Q: What does harmonic transition-state theory on RPBE//rev-vdW-DF2 give for the reaction IrCp(CO)2* → IrCp(CO)* + CO* on Ir(111) precovered with 5.0 O per nm² (supercell area of 1.61 nm²) (remark: may be too fast, as any rise to the separated fragments isn't counted)?
A: The log10 of the reactive sticking probability at 300 °C, assuming no blocking by the layer is -7.2.

Task: estimate the harmonic transition-state theory on r2SCAN+rVV10//rev-vdW-DF2 result for *CH3CH2OH → *CH2CH2OH + *H on CH2CHCH2*-precovered Rh(111), 3.0 CH2CHCH2* nm⁻² (supercell area of 1.01 nm²) (remark: the same calculation in rev-vdW-DF2 missed its lab check on clean surfaces' barriers; any barrier to entering the layer is left out; the slab's lower magnetic state isn't used).
Answer: log10 of the reactive sticking probability at 300 °C, assuming no blocking by the layer -3.7

Q: What does harmonic transition-state theory on RPBE//rev-vdW-DF2 give for the reaction (CH3)2NNH2* → N(CH3)2* + NH2* on Mo(110) precovered with 4.5 N(CH3)2 per nm² (supercell area of 1.12 nm²) (remark: the layer rearranges into a higher form than its reference, and a lower one may exist; any barrier to entering the layer is left out; only an estimate, as no saddle converged; may be too fast, as any rise to the separated fragments isn't counted)?
A: The log10 of the reactive sticking probability at 300 °C, assuming no blocking by the layer is -17.1.

Q: What does harmonic transition-state theory on RPBE//rev-vdW-DF2 give for chd* → cyclo[CH2CHCHCHCHCH]* + H* on Ru(0001) at an F precoverage of 11.8 nm⁻² (1.02 nm² cell, chd: 1,3-cyclohexadiene) (remark: the barrier may be too low, as DFT didn't follow the whole path; any barrier to entering the layer is left out; may be too fast, as any rise to the separated fragments isn't counted)?
A: The log10 of the reactive sticking probability at 300 °C, assuming no blocking by the layer is -11.0.